Computed values

r²SCAN gives TlAlTe2 [I4/mcm] a direction-averaged hole mass m_h (harmonic mean) of 0.538 m₀.
GGA-PBEsol gives AgBiSeTe [R3m] (+1.2% (11-20) biaxial strain) a direction-averaged hole mass m_h (harmonic mean) of 0.258 m₀, a strain-induced change in total energy of 0.617 meV/atom and an avg. in-plane stress (+ = tension) of 0.333 GPa.
GGA-PBE gives Sc5AlN6 [C2/m] (remark: doubtful: the gap is so narrow that the bands may be inverted) a direction-averaged hole mass m_h (harmonic mean) of 0.337 m₀.
GGA-PBE predicts that Cd3HgZn2S6 [Cm] (-1.2% [100] uniaxial strain) has a direction-averaged hole mass m_h (harmonic mean) of 0.317 m₀, a strain-induced change in total energy of 0.702 meV/atom and a uniaxial normal stress (compression negative) of -0.701 GPa.
GGA-PBEsol gives La2ScAlO6 [C2/m] (+1.5% (100) biaxial strain) a direction-averaged hole mass m_h (harmonic mean) of 1.504 m₀, a strain-induced change in total energy of 5.988 meV/atom and an avg. in-plane stress (+ = tension) of 5.249 GPa.
r²SCAN predicts that Hg2Be2S3Se [P3m1] has a direction-averaged hole mass m_h (harmonic mean) of 0.394 m₀.
GGA-PBE predicts that BaPbTiSnO6 [P4_2/mmc] (remark: doubtful) has a direction-averaged hole mass m_h (harmonic mean) of 1.566 m₀.
GGA-PBE predicts that HfSnO4 [P-4m2] (at p = 3 GPa) has a direction-averaged hole mass m_h (harmonic mean) of 1.761 m₀.
GGA-PBEsol gives K3Sb2Cl9 [P321] a direction-averaged hole mass m_h (harmonic mean) of 0.786 m₀.
DFT-LDA predicts that NaTlF4 [R-3m] (remark: doubtful) has a direction-averaged hole mass m_h (harmonic mean) of 2.818 m₀.
GGA-PBEsol predicts that SrMgS2 [P4/mmm] (cell parameters taken from SrMgSe2) has a direction-averaged hole mass m_h (harmonic mean) of 0.442 m₀.
GGA-PBEsol predicts that BaSrHfTiO6 [Pmmm] (+1% (100) biaxial strain) has a direction-averaged hole mass m_h (harmonic mean) of 1.287 m₀, a strain-induced change in total energy of 3.052 meV/atom and an avg. in-plane stress (+ = tension) of 3.682 GPa.